Within GGA-PBEsol, Ir6SnGe (I-42m) is found to have a volume of 14.8 Å³ per atom.
Within MS0, rhombohedral Sb4Te2S (R-3m) is found to have a calculated gap between filled and empty levels of 0.000 eV.
Within GGA-PBEsol, tetragonal Y2Ni4GeAs3 (P-4m2) is found to have an elastic constant C33 of 201.4 GPa, an elastic constant C44 of 58.65 GPa and a Poisson's ratio (Hill average) of 0.342.
Within SCAN, orthorhombic SrPtSn3 (Fmm2) is found to have a density of states within about 0.4 eV of the Fermi level of 0.338 states/eV per atom.
monoclinic Pt2Ni3CuAl6 (Cm) was studied in SG4, where its density of states within about 0.4 eV of the Fermi level equals 0.314 states/eV per atom.
Within r2SCAN meta-GGA, the (10-11) facet of trigonal RuIr2Si2 (P-3m1) (d_slab = 11.4 Å) is found to have a mean distance to the nearest neighbour of 2.371 Å, a distance between the film's outermost nuclei of 10.77 Å and a shortest distance between two atoms of 2.287 Å.
Within r2SCAN meta-GGA, the Sc(Y) defect in tetragonal YCoSi (P4/nmm) (site fraction 1/8) (remark: doubtful: the cells may be in different spin or electronic states, so their differences needn't come from the stated change) is found to have a lattice constant c of 6.803 Å and a change in volume per atom of -2.646 %.
Within HSE06 hybrid DFT, a slab model of the (010) surface of Ca2PbSnO6 (film thickness ~12 Å, plane indexed on the ordered lattice) is found to have an electron affinity of 4.98 eV.
The (001) facet of tetragonal Ta2W (I4/mmm) (d_slab = 19.5 Å) was studied in GGA-PBEsol, where its work function equals 4.08 eV.
The neutral N(i) defect in tetragonal HfPt6Ga (P4/mmm) (simulation box of 32 atoms) was studied in GGA-PBEsol, where its density of states within about 0.4 eV of the Fermi level equals 0.428 states/eV per atom.
Within HLE17, monoclinic SrVO3 (P21/m) is found to have a magnetic moment of 0.20 μB per atom.
The Mn(Co) defect in tetragonal Co2Pt3 (I4/mmm) (site fraction 1/10) was studied in HSE06 hybrid DFT, where its density of states within about 0.4 eV of the Fermi level equals 0.317 states/eV per atom, its spin polarisation near the Fermi level equals -25.63 %, its net spin moment of the cell equals 28.8 μB and its largest spin moment on one atom equals 4.184 μB.
The (100) facet of tetragonal SrAuCuGe2 (I-4m2) (d_slab = 4.3 Å) was studied in r²SCAN+SOC, where its work function equals 3.61 eV.
orthorhombic Fe5Ir (Cmmm) was studied in v2-sregTM, where its density of states within about 0.2 eV of the Fermi level equals 0.637 states/eV per atom, its spin polarisation near the Fermi level equals 20.48 % and its largest spin moment on one atom equals 2.690 μB.
Within GGA-PBEsol, orthorhombic Sr2CdO3 (Immm) is found to have an elastic Debye temperature of 365.0 K.
Within GGA-PBEsol, the Au(Ge) defect in triclinic Sr2GeAsSb (P-1) (site fraction 1/6) is found to have a density of states within about 0.4 eV of the Fermi level of 0.224 states/eV per atom.
rhombohedral Sr2AgO2Br (R-3m) was studied in HSE06 hybrid DFT, where its calculated widest gap near the Fermi level equals 4.227 eV and its calculated gap between filled and empty levels equals 4.227 eV.
The (11-20) facet of trigonal NaRhS2 (P-3m1) (d_slab = 9.0 Å) was studied in GW (G0W0 from r²SCAN), where its calculated band gap equals 1.29 eV.
The (10-10) facet of hexagonal Au7Cu2 (P-62m) (d_slab = 6.7 Å) was studied in BEEF-vdW, where its density of states within about 0.2 eV of the Fermi level equals 0.280 states/eV per atom.
A substitutional vanadium impurity at the Cr site in monoclinic Sc2CrC2 (C2/m) (site fraction 1/6) was studied in SevenNet-0 (machine-learned potential), where its substitution energy equals 0.01 eV.
The neutral O(i) defect in monoclinic MgInAlO4 (Cm) (supercell size: 28 atoms, reference: pure elements) was studied in r2SCAN meta-GGA, where its formation energy equals 1.50 eV.
Within r²SCAN+SOC, the Bi(Nb) defect in orthorhombic NbPt2 (Immm) (site fraction 1/9) (remark: doubtful: it includes the strain energy of another functional's geometry) is found to have a substitution energy of 3.69 eV.
Within MACE-MPA-0 (machine-learned potential), the neutral As(P) defect (site 2 of 2) in monoclinic Ga6NP2As3 (C2) (supercell size: 36 atoms, reference: pure elements) is found to have a formation energy of 0.30 eV.
Ba2Sr4Te5S (P-1) was studied in r2SCAN meta-GGA, where its transverse speed of sound in a polycrystal equals 2.147 km/s and its elastic Debye temperature equals 210.8 K.
Within GGA-PBEsol, the (110) facet of tetragonal SrAuAs (I41md) (d_slab = 12.4 Å) is found to have a surface energy of 0.65 J/m².
tetragonal Co8Au (I4/mmm) was studied in HSE06 hybrid DFT, where its calculated band gap equals 0.00 eV.
Within rVV10, a two-dimensional crystal of orthorhombic YSI (Pmmn) (1 layer thick) is found to have an electron effective mass of 0.55 electron masses.
The neutral Ga(Ir) defect (next to 8 Ga, 5 Ir and 1 Pt) in tetragonal Ir3PtGa4 (P4/mmm) (supercell size: 32 atoms, reference: pure elements) was studied in GGA-PBEsol, where its formation energy equals 1.61 eV.
Mo substituting for Zr (site 2 of 2) in Hf4Zr3N8 (C2/m) (1 in 6) was studied in PET-MAD-S 1.6 (machine-learned potential), where its substitution energy equals 3.04 eV.
tetragonal Zr2Rh12AlGa (I4/mmm) was studied in r2SCAN meta-GGA, where its volume equals 14.5 Å³ per atom.
The neutral Va(V) defect (14-fold site) in orthorhombic V6Al2C (Immm) (supercell size: 36 atoms, reference: pure elements) was studied in BLYP (remark: doubtful: it includes the strain energy of another functional's geometry), where its formation energy equals 2.35 eV.
The (001) surface of MgTi4N5 (Immm) (7.5 Å film) was studied in BEEF-vdW (remark: doubtful: it includes the strain energy of another functional's geometry), where its surface energy equals 2.94 J/m².